[r2SCAN-D4//PBE0-D3(BJ)] the gas-phase reaction SiH2Cl2 + H2O → SiHCl2(OH) + H2 (remark: not checked against measurements; the barrier from the reactants' complex may be much higher): enthalpy of activation at 298 K (one step, relative to separated reactants) = 117.6 kJ mol⁻¹
[ωB97X-D3(BJ)] gaseous Hf(N(CH3)2)4: permanent dipole moment = 0.01 D
[rev-vdW-DF2//r2SCAN+rVV10] initially unpassivated gold (100) surface with bromine adsorbed to an areal density of 5.9 atoms/nm², reaction Br(g) → Br(surface), 1.34 nm² cell (remark: r2SCAN+rVV10 missed its lab check): mean energy of reaction for building up this coverage from zero = -2.45 eV
[r2SCAN on r2SCAN+rVV10 geometries] bare, unpassivated (110) RuAl, surface Al atom (bonded to 6 Ru and 4 Al, and to Mg of the adsorbate; 0.1 Å below the adsorbate-free surface's top heavy atom) beside reacted MgCp2 (split into C5H5Mg (on Al and Ru) and C5H5 (on Ru)), coverage 1.00 per nm² (remark: other products may be lower): ground-state partial charge on Al from Bader analysis = 1.64 e, QTAIM charge of Al in the presence of the core hole, including the hole's charge = 0.16 e
[r2SCAN+rVV10] α-cristobalite SiO2(101) with 4.9 F per nm², etch step (*O)3SiF + FNO(g) → (*O)2SiF2 + *ONO (FNO breaking the Si-O back bond), 1.63 nm² cell: ZPE correction to the activation energy from the adsorbed state = 0.01 eV, zero-point energy difference, transition state minus isolated reactants = 0.03 eV, ΔE_ZPE of adsorption into the pre-reaction state = 0.02 eV, vibrational zero-point correction to the product energy with respect to the infinitely separated reactants = 0.04 eV
[r²SCAN] Cu (space group Fm-3m, No. 225), under a constant hydrostatic tension of 2 GPa, in tension along [100], other stresses relaxed, stress and strain counted from the hydrostatic state (remark: past the first instability in r2SCAN): ΔV/V0 at 12.5% tensile strain = 4.1 %, ΔV/V0 at 15% tensile strain = 5.5 %, ΔV/V0 at 17.5% tensile strain = 6.9 %, ΔV/V0 at 20% tensile strain = 8.4 %, ΔV/V0 at 22.5% tensile strain = 10.0 %, ΔV/V0 at 25% tensile strain = 11.7 %
[CCSD(T)//ωB97X-D3(BJ)] gaseous SnF2(NH2), name: amidodifluorotin (remark: not checked against measurements; a structure keeps a stray imaginary mode): adiabatic IP = 8.75 eV
[ωB97X-D3(BJ)] gaseous Al(NEtMe)2⁻, singlet, anion of: bis(ethylmethylamido)aluminium: Al(center)–N(ligand) distance = 1.889 Å, ∠N–Al–N = 101 degrees
[HSE06 on r2SCAN geometries] amorphous In-Ga-Zn-O (In:Ga:Zn = 1:3:2), O atom (neighbours Ga at 1.85 Å (which has 3 O), Ga at 1.87 Å (4 O), In at 2.13 Å (5 O); 3.13 Å from the defect) at an O vacancy holding one H (charge 0; as H on metal; the missing O was bonded to 2 Ga and 1 Zn; nearest metals Ga at 1.7 Å, Ga at 1.8 Å, Zn at 2.0 Å, Ga at 3.5 Å and Zn at 3.6 Å) (remark: a learned potential made the glass; this form is never the stable one in HSE06): local s spin magnetization inside the PAW sphere = 0.007 electrons, α minus β p-electron population in the atom's PAW sphere = 0.053 electrons
[r²SCAN] amorphous In-Ga-Zn oxide (In:Ga:Zn = 1:3:6), O atom (neighbours Zn at 1.93 Å (which has 4 O), Zn at 1.97 Å (4 O), Zn at 1.98 Å (3 O), Zn at 2.01 Å (3 O); 1.94 Å from the defect) at an O vacancy holding one H (charge -1; as H on metal; the missing O was bonded to 1 Ga and 3 Zn; nearest metals Zn at 1.4 Å, Zn at 1.4 Å, Zn at 1.6 Å, Zn at 3.4 Å and Zn at 3.4 Å) (remark: such values missed their lab check; a learned potential made the glass; metals trap two of the electrons, and in HSE06 such forms are almost never as stable as charge +1; the sign means little, as η is near 1): C_Q (e²qQ/h) of ¹⁷O = -2.18 MHz, EFG asymmetry parameter η = 0.91
[optB88-vdW//rev-vdW-DF2] CH3CH(CH3)OH* → CH3CH(CH2)OH* + H* on W(110) (remark: the same calculation in rev-vdW-DF2 missed its lab check): activation barrier relative to the adsorbed reactant = 0.77 eV, energy of the activated complex relative to the reactant in the gas phase = -0.32 eV
[RPBE//rev-vdW-DF2] the reaction SiH2Cl2* → SiH2Cl* + Cl* on Co/Si-terminated CoSi(100) (remark: it probably has a faster way to split): activation barrier relative to the adsorbed reactant = 0.38 eV, energy of the activated complex relative to the reactant in the gas phase = -0.34 eV
[r2SCAN-D4//ωB97X-D3(BJ)] gaseous Mo(C2Me2)(CO)4, name: (2-butyne)tetracarbonylmolybdenum (remark: not checked against measurements): ionization energy without geometry relaxation = 7.56 eV, adiabatic IP = 7.42 eV, vertical EA = 0.67 eV, EA_ad = 1.02 eV, anion vertical electron detachment energy (VEDE) = 1.75 eV
[r2SCAN+rVV10] calcium-doped Hf0.5Zr0.5O2 in the polar Pca2_1 phase, Ca on 6.25% of cation sites with compensating V_O on 3.12% of O sites, (111) film at 0% biaxial strain, one quasi-random Hf15Zr15Ca2O62 cell, single domain, axis 1 the long one and 3 along the polarization as counted from fluorite: clamped-ion contribution to the piezoelectric constant e33 = 0.55 C m⁻², ion-relaxation contribution to e33 = -1.71 C m⁻², clamped-ion elastic modulus C33 = 420 GPa
[harmonic transition-state theory on RPBE//rev-vdW-DF2] the reaction TiCl2* → TiCl* + Cl* on Si/Ti-terminated C54-TiSi2(131) (axes a < b < c) (remark: the saddle has no imaginary mode on a rigid slab): log10 of the forward rate coefficient in s⁻¹ at 200 °C = 0.1, log10 of the forward rate coefficient in s⁻¹ at 300 °C = 2.3, log10 of the forward rate coefficient in s⁻¹ at 400 °C = 3.9, log10 of the reverse reaction rate per site in s⁻¹ at unit coverages and 300 °C = 8.7
[optB88-vdW//rev-vdW-DF2] the reaction SiI2N(C(CH3)(NCH3))(CH3)* → SiIN(C(CH3)(NCH3))(CH3)* + I* on Si-terminated CoSi2(111) (remark: not checked against measurements): reaction energy relative to isolated adsorbed species, without coadsorbate interactions = -0.30 eV